Computed values

| crystal | symmetry | case | functional | remark | defect–dislocation binding energy at EF = EV + 0.23 eV, positive for attraction [eV] | defect–dislocation binding energy at EF = EV + 0.93 eV, positive for attraction [eV] |
|---|---|---|---|---|---|---|
| elemental silicon | Fd-3m, No. 227 | gold impurity on a silicon site at a pure-edge Lomer dislocation, Burgers vector 1/2⟨110⟩, line along ⟨110⟩, glide plane (001), core structure: 5/7 ring, one defect per 15.4 Å of line | HSE06 on r2SCAN geometries | the same calculation in r2SCAN missed its lab check; the crystal between the cell's cores is strongly sheared | 1.17 | 1.41 |